crystal & symmetry & system & theory & result \\
\hline
Ga4Se3S & C2/m & P substituting for S, 1 in 4 & r2SCAN+D3(BJ) & lattice parameter a 32.03 angstrom; length of lattice vector b 3.732 angstrom; cell parameter along the c axis 6.466 angstrom; average distance from the dopant site to its 3 nearest neighbors 2.309 angstrom; lattice volume change on a per-atom basis -0.601 % \\
Zn5SSe2Te2 & Cm, #8 & - & r²SCAN & lattice parameter a 13.57 angstrom; length of lattice vector b 4.104 angstrom; cell parameter along the c axis 10.03 angstrom \\
V5InC2 & Immm, #71 & - & r²SCAN & lattice parameter a 3.103 angstrom; length of lattice vector b 5.557 angstrom; cell parameter along the c axis 11.15 angstrom; theoretical density 6.796 g cm⁻³; average nearest-neighbor distance ⟨d_NN⟩ 2.183 angstrom; average bond length from C to its 7 closest atoms 2.128 angstrom \\
BaYCuNiO5 & P4mm, #99 & Fe incorporated on the Cu sublattice, 1 of 4 replaced & r²SCAN & lattice parameter a 3.849 angstrom; cell parameter along the c axis 7.504 angstrom; average distance from the dopant site to its 5 nearest neighbors 1.919 angstrom; lattice volume change on a per-atom basis 1.704 % \\
La5Ni5Cu2 & C2/m, #12 & Ca incorporated on the La sublattice (11-fold site), 1 of 15 replaced & r²SCAN & lattice parameter a 14.45 angstrom; length of lattice vector b 3.887 angstrom; cell parameter along the c axis 11.24 angstrom; average distance from the dopant site to its 11 nearest neighbors 3.067 angstrom; lattice volume change on a per-atom basis -0.531 % \\
copper selenophosphate (Cu3PSe4) & P-43m, #215 & As incorporated on the Se sublattice, 1 of 16 replaced & r²SCAN & lattice parameter a 5.470 angstrom; average distance from the dopant site to its 4 nearest neighbors 2.324 angstrom; lattice volume change on a per-atom basis -0.208 % \\
SrCu2O3 & Pmmn, #59 & Ba incorporated on the Sr sublattice, 1 of 8 replaced & r²SCAN & lattice parameter a 3.935 angstrom; length of lattice vector b 11.49 angstrom; cell parameter along the c axis 3.561 angstrom; average distance from the dopant site to its 8 nearest neighbors 2.738 angstrom; lattice volume change on a per-atom basis 1.675 % \\
Cd3SeTe2 & Cc, #9 & - & HSE06 & lattice parameter a 7.864 angstrom; length of lattice vector b 13.63 angstrom; cell parameter along the c axis 7.859 angstrom; theoretical density 5.615 g cm⁻³; average nearest-neighbor distance ⟨d_NN⟩ 2.726 angstrom; lattice parameter β (conventional cell) 109.4 degrees \\
Au4In3Sn2Sb & P3m1, #156 & - & r²SCAN & lattice parameter a 4.548 angstrom; cell parameter along the c axis 13.33 angstrom \\
HfNbTi2O8 & Pmm2 & - & r²SCAN & lattice parameter a 3.896 angstrom; length of lattice vector b 3.905 angstrom; cell parameter along the c axis 9.829 angstrom \\
SnGe12Si3 & P3m1, #156 & Sb incorporated on the Si sublattice (site 2 of 3), 1 of 9 replaced & r²SCAN & lattice parameter a 4.038 angstrom; cell parameter along the c axis 26.40 angstrom; average distance from the dopant site to its 4 nearest neighbors 2.661 angstrom; lattice volume change on a per-atom basis 1.579 % \\
MgGeP2 & I-42d & Rh substituting for Mg, 12.5% Rh & r²SCAN & lattice parameter a 5.742 angstrom; cell parameter along the c axis 10.46 angstrom; average distance from the dopant site to its 4 nearest neighbors 2.305 angstrom; lattice volume change on a per-atom basis -1.919 % \\
orthorhombic perovskite potassium niobate & - & Ge incorporated on the Nb sublattice, 1 of 8 replaced & r²SCAN & lattice parameter a 3.959 angstrom; length of lattice vector b 5.650 angstrom; cell parameter along the c axis 5.658 angstrom; average distance from the dopant site to its 6 nearest neighbors 1.957 angstrom; lattice volume change on a per-atom basis -2.750 % \\
rhombohedral lanthanum gallate & R-3c, #167 & Sb incorporated on the Ga sublattice, 1 of 6 replaced & HSE06 & lattice parameter a 5.599 angstrom; cell parameter along the c axis 13.90 angstrom; average distance from the dopant site to its 6 nearest neighbors 2.234 angstrom; lattice volume change on a per-atom basis 6.905 % \\
Na2TlNbO4 & I-42m, #121 & - & r²SCAN & lattice parameter a 5.883 angstrom; cell parameter along the c axis 7.600 angstrom \\
Ag2CuAl2 & R3m, #160 & - & r²SCAN & lattice parameter a 2.858 angstrom; cell parameter along the c axis 32.91 angstrom \\